Simulation summary

HSE gives the (100) surface of KFeAgF6 in C2 (5.9 Å film) a CBM depth below vacuum of 5.8 eV.
GGA-PBEsol gives CdHg4Te5 (100) in #44 (9.2 Å thick film) (remark: doubtful: the cells may differ in a second way, such as a distortion that only some of them made, so their differences needn't come from the stated change) a CBM depth below vacuum of 4.2 eV.
GGA-PBEsol predicts that Mg4MnSTe4 (100) in #82 (19.7 Å thick film) has a CBM depth below vacuum of 4.1 eV.
BEEF-vdW predicts that InAlSe2 (010) in #9 (4.3 Å thick film) has a CBM depth below vacuum of 3.5 eV.
r²SCAN predicts that the (100) surface of Cd3Hg2S5 in Imm2 (8.3 Å film) has a CBM depth below vacuum of 4.5 eV.
r²SCAN predicts that Ba2HoNbO6 (110) in #225 (5.9 Å thick film) has a CBM depth below vacuum of 2.5 eV.
HISS predicts that FrAuI2Cl (100) in #139 (16.2 Å thick film) has a CBM depth below vacuum of 4.8 eV.
r²SCAN gives K2TlPO4 (100) in #44 (8.5 Å thick film) a CBM depth below vacuum of 2.7 eV.
r²SCAN+rVV10 predicts that a 2D form of CrSeBr in #156 (number of layers: 1) (remark: doubtful) has a CBM depth below vacuum of 4.0 eV.
GGA-PBEsol predicts that orthorhombic LuGaO3 (100) (11.0 Å thick film) has a CBM depth below vacuum of 3.7 eV.
HISS+SOC predicts that BaMgSi (010) in #62 (9.5 Å thick film) has a CBM depth below vacuum of 2.4 eV.
GGA-PBEsol predicts that CsAcTe2 (11-20) in #166 (7.2 Å thick film) has a CBM depth below vacuum of 2.6 eV.
rVV10 predicts that a 2D form of tetragonal antiperovskite Li2HOCl (number of layers: 1) (remark: doubtful) has a CBM depth below vacuum of 4.9 eV.
HSE gives CuSnBiTe3 (010) in #11 (4.2 Å thick film) (remark: doubtful: this k-mesh is coarse for a metal) a CBM depth below vacuum of 3.7 eV.
r²SCAN predicts that the (100) surface of Ga5NAs4 in Imm2 (7.7 Å film) has a CBM depth below vacuum of 3.8 eV.
GGA-PBEsol gives a neutral Te vacancy (VTe) (site 5 of 5) in a sheet of Sb4STe5 (20-site supercell) (remark: doubtful) a CBM depth below vacuum of 4.4 eV.
r²SCAN gives Cs3ReO4 (100) in #121 (16.8 Å thick film) a CBM depth below vacuum of 1.9 eV.
HSE gives the (001) surface of Ca2WO5 in C2 (16.1 Å film) a CBM depth below vacuum of 1.2 eV.
GGA-PBEsol gives Cu2GeSe2Te (100) in #44 (8.1 Å thick film) a CBM depth below vacuum of 4.7 eV.
GGA-PBEsol gives the (010) surface of Sc3InGaN5 in Imm2 (4.5 Å film) a CBM depth below vacuum of 3.0 eV.
HSE06+D3 gives a 2D form of HfZrS3Se in #12 (3-layer) a CBM depth below vacuum of 5.1 eV.
optB86b-vdW predicts that InAl2As2Sb (100) in #119 (10.6 Å thick film) has a CBM depth below vacuum of 4.4 eV.
HISS+SOC gives a Sb atom occupying a Nb lattice site (SbNb) in a sheet of NbOBr2 (substitution level 1/8) a CBM depth below vacuum of 4.9 eV.
r²SCAN+D3(BJ) gives GaAl3P2Sb2 (010) in #8 (10.3 Å thick film) a CBM depth below vacuum of 4.3 eV.
DFT-LDA predicts that the (11-20) surface of Ba4N2HBr in R-3m (6.0 Å film) has a CBM depth below vacuum of 1.1 eV.
HSEsol gives Ruddlesden-Popper Sr2TiO4 (001) (18.8 Å thick film) a CBM depth below vacuum of 1.6 eV.
GGA-PBEsol gives HgZn3S3Te (11-20) in #156 (10.0 Å thick film) a CBM depth below vacuum of 4.2 eV.
r²SCAN predicts that the (100) surface of ramsdellite TiO2 in Pnma (4.7 Å film) has a CBM depth below vacuum of 4.7 eV. Measurements on TiO2 (phase not stated) find an electron affinity of 4.1 eV.
GGA-PBEsol predicts that rhombohedral NdOF (0001) in #166 (6.5 Å thick film) has a CBM depth below vacuum of 3.8 eV.
HISS predicts that CsHgInCl6 (11-20) in #149 (6.8 Å thick film) has a CBM depth below vacuum of 3.5 eV.
HSE06+D3(BJ) gives a 2D form of VPtSe4 in #12 (2-layer) (remark: doubtful: this k-mesh is coarse for a metal) a CBM depth below vacuum of 4.8 eV.
N12-SX predicts that NiTaO4 (110) in #109 (9.3 Å thick film) has a CBM depth below vacuum of 6.4 eV.